Q: What does HSE06 give for In-site Cd in zinc-blende InAs (defect charge of -1)?
A: The isotropic on-site force constant of Cd is 5.9 eV/Å².